Task: estimate the r2SCAN+rVV10 result for the etch step F2(g) → F (on a further H) + F (on a further Si), with the surface's Si-H parted, which frees HF (the first reaction of F2 near the Si-H end group's bond of (*Si)3SiH) on Si(111) with a full layer of H, one on each top Si atom (simulation cell with a 1.15 nm² cross-section parallel to the surface) (remark: this method missed its lab check on barriers; another bond may react more easily; no saddle was found).
Answer: energy barrier from the start of the reaction path 0.00 eV